First-principles data

Formula  Symmetry  System  Method  Remark  Result
Pb2Se3  R-3m, rhombohedral  -  r2SCAN+rVV10  -  E_form -0.36 eV per atom
NiCaBa  P2_1/m, monoclinic  +1% uniaxial strain along [100]  r2SCAN+rVV10  -  calculated E_g 0.00 eV
Ti3ZrSi2Ge2  Pm, monoclinic  -  LDA  doubtful: it includes the strain energy of another functional's geometry  E_form -0.78 eV per atom
LaFeSi3  Fmm2  -  r2SCAN-L  -  D(E) averaged from about 0.4 eV below to about 0.4 eV above E_F 0.495 states/eV per atom
ZnSr2O3  Immm, orthorhombic  -  BEEF-vdW  -  volume per atom 15.7 Å3/atom
Al3PtNb2  Cmmm, orthorhombic  +2% biaxial strain in the (001) plane  HSE06  -  calculated E_g 0.00 eV
La4CdNiO4  Cmmm  -  LDA  -  E_form -2.45 eV per atom
HgZnNi2Pt8  I4/mmm, tetragonal  -  GAM  -  volume per atom 15.4 Å3/atom
HfSc2MgO6  R-3, rhombohedral  -  PBEsol  doubtful  hole effective mass m_h* harmonically averaged over directions 2.813 mₑ
MgIn2SeS3  P1  +3.6% uniaxial strain along [100], other dimensions held  r²SCAN  -  lowest zone-centre optic mode frequency (negative when imaginary) 78.35 1/cm; average high-frequency dielectric constant 4.979; static refractive index n(0) averaged over directions 2.231
AlIn3Sb4  Amm2, orthorhombic  -  PBEsol  -  volume per atom 33.2 Å3/atom
Sc2Zr3N4  P-3m1  -  PET-OMAD-S (machine-learned potential)  doubtful: the cell is unstable against strain in DFT  compression modulus 184 GPa
Pt6Mg2C  Fm-3m, cubic  -  LDA  -  E_form -0.46 eV per atom
Cd4Ba4SiGe3  I4mm, tetragonal  -  SevenNet-0 (machine-learned potential)  -  compression modulus 27 GPa
SnSi2Ge3  I-4m2, tetragonal  +2% uniaxial strain along [001]  WC  -  energy relative to the unstrained structure 2.575 meV/atom; σ (uniaxial, tension positive) 1.823 GPa
Cs2H2FI3  Fmm2  -  LDA  -  volume per atom 34.8 Å3/atom
tricobalt nitride  P6_322, hexagonal  -2.25% biaxial strain in the (11-20) plane  MS1  -  D(E) averaged from about 0.2 eV below to about 0.2 eV above E_F 0.551 states/eV per atom; spin polarisation of the electronic states near the Fermi level -11.29 %; largest on-site spin moment 1.110 μ_B
ZrHfCa2O6  C2/m, monoclinic  -  HSE06  -  E_form -3.38 eV per atom
Os2YGeAs  I4mm, tetragonal  -  MACE-MPA-0 (machine-learned potential)  without LO-TO splitting  ω_max(Γ) 239 1/cm
Lu2HfO5  Cmcm  -  PBEsol  -  lowest zone-centre optic mode frequency (negative when imaginary) 74.31 1/cm; average high-frequency dielectric constant 3.921; mean κ_lat (T = 300 K) 10.95 W/(m K); average lattice thermal conductivity of the isotopically pure crystal at 300 K 10.96 W/(m K); static refractive index n(0) averaged over directions 1.980
Zn2Ca2Sr  Cmmm, orthorhombic  -  PBEsol  without LO-TO splitting  ω_max(Γ) 176 1/cm
Na2AgCl3  Immm  -2% biaxial strain in the (001) plane  r²SCAN  -  calculated E_g 3.02 eV
Zr2VSe3S3  P1, triclinic  -  PET-OMat-S (machine-learned potential)  doubtful: it includes the strain energy of another functional's geometry  E_form -1.16 eV per atom
antiperovskite PdFe3N  -  -  PBEsol  -  calculated E_g 0.00 eV
In3GaAl2Sb6  Pmm2  -  LDA  -  volume per atom 30.7 Å3/atom
CdGePAs  R3m, rhombohedral  -  PBEsol  -  Debye temperature from elastic constants 239.2 K
MoV2Te6  C2/m, monoclinic  -0.75% uniaxial strain along [010]  LDA  -  energy relative to the unstrained structure 0.537 meV/atom; σ (uniaxial, tension positive) -0.886 GPa
Sn2MgPb2S5  R-3m, rhombohedral  -  HSE06  -  calculated E_g 0.32 eV
Ti2ZrS3Se3  P3m1  at 2 GPa  HSE06+D3(BJ)  -  volume per atom 19.4 Å3/atom
InSrSiH  P3m1, trigonal  -  PBEsol  doubtful  static k value 24.4
CaNa2Cl4  Cmmm, orthorhombic  -  BEEF-vdW  -  calculated minimum vertical band gap 5.420 eV
1T-titanium disulphide  -  -  rVV10  -  D(E) averaged from about 0.4 eV below to about 0.4 eV above E_F 0.247 states/eV per atom